According to DFT-r2SCAN, ThRhSn (space group P-62m) has a volume of 22.6 Å^3/atom.